First-principles data

## BaCd$_{3}$Br$_{8}$ (R$\bar{3}$m)
r²SCAN+rVV10 results
calculated band gap E$_{g}$: 3.1 eV

## Cs$_{2}$Mn$_{3}$CrF$_{12}$ (R$\bar{3}$m)
HSE06 results
calculated band gap E$_{g}$: 0.0 eV

## Si (C2/m)
GW (G₀W₀@r²SCAN) results
calculated band gap E$_{g}$: 0.9 eV
measured: Si (phase not stated): band gap 1.1 eV (indirect, bulk)

## Ba$_{2}$Pd$_{2}$Au$_{15}$ (R$\bar{3}$m)
r2SCAN results
calculated band gap E$_{g}$: 0.0 eV

## La$_{3}$Te$_{2}$S (C2/m)
HSE06 results
calculated band gap E$_{g}$: 0.0 eV

## Ni3Pt7 (C2/m)
HSE06 results
calculated band gap E$_{g}$: 0.0 eV

## LaAg$_{5}$Cl$_{8}$ (I$\bar{4}$)
r2SCAN results
calculated band gap E$_{g}$: 2.5 eV

## RbAgBr$_{6}$ (P$\bar{1}$)
r²SCAN+rVV10 results
calculated band gap E$_{g}$: 1.2 eV

## Tl3BiPu2S6 (C2/m)
HSE06 results
calculated band gap E$_{g}$: 1.8 eV

## Na$_{2}$TlGdO$_{4}$ (Fmmm)
HSE06 results
calculated band gap E$_{g}$: 2.2 eV

## InAlF$_{4}$ (C2/c)
HSE06 results
calculated band gap E$_{g}$: 3.2 eV

## TlBa$_{2}$PuF$_{8}$ (I$\bar{4}$m2)
r²SCAN+U results
calculated band gap E$_{g}$: 2.0 eV

## KNbO(SeO$_{3}$)$_{2}$ (Cmc2$_{1}$)
HSE06 results
calculated band gap E$_{g}$: 4.4 eV

## CsAcMnSe3 (Cmcm)
HSE06 results
calculated band gap E$_{g}$: 3.1 eV

## NaLiTlSb (F-43m)
HSE06 results
calculated band gap E$_{g}$: 0.7 eV

## Ca$_{2}$Ir$_{3}$Ge (R$\bar{3}$m)
r2SCAN results
calculated band gap E$_{g}$: 0.0 eV

## TlScSe$_{2}$ (R$\bar{3}$m)
HSE06 results
calculated band gap E$_{g}$: 1.0 eV

## Tl4Pa3NbO12 (Im-3m)
r2SCAN results
calculated band gap E$_{g}$: 2.5 eV

## Rb2Fe2US4 (#12)
r2SCAN results
calculated band gap E$_{g}$: 0.0 eV

## Ag5Sb (C2/m)
r2SCAN results
calculated band gap E$_{g}$: 0.0 eV

## Tl3YNp2Se6 (C2/m)
HSE06 results
calculated band gap E$_{g}$: 1.7 eV

## Cs3TlCr2Br9 (P-3m1)
r²SCAN+U+rVV10 results
calculated band gap E$_{g}$: 0.0 eV

## Ru$_{3}$Rh$_{2}$Pt (C2/m)
HSE06 results
calculated band gap E$_{g}$: 0.0 eV

## YAgMo$_{2}$O$_{8}$ (C2/m)
HSE06 results
calculated band gap E$_{g}$: 3.7 eV

## SiTe (R-3m)
HSE06 results
calculated band gap E$_{g}$: 0.0 eV
measured: SiTe (amorphous): optical gap 1.24 eV (mobility edge to mobility edge transition, pump-probe reflectivity)

## PbZnCo$_{2}$F$_{8}$ (P2/m)
HSE06 results
calculated band gap E$_{g}$: 5.0 eV

## BiInS2 (R-3m)
HSE06 results
calculated band gap E$_{g}$: 0.0 eV

## Na5TaO5 (C2/c)
r2SCAN results
calculated band gap E$_{g}$: 3.1 eV

## RbPuCl$_{6}$ (P$\bar{3}$1c)
r²SCAN+rVV10 results
calculated band gap E$_{g}$: 1.2 eV

## Ni12Ge3Si (P4/mmm)
r2SCAN results
calculated band gap E$_{g}$: 0.0 eV

## Cu$_{2}$AuPSe$_{4}$ (I$\bar{4}$2m)
HSE06 results
calculated band gap E$_{g}$: 0.7 eV

## Rh5Pt6Zn (Immm)
r2SCAN results
calculated band gap E$_{g}$: 0.0 eV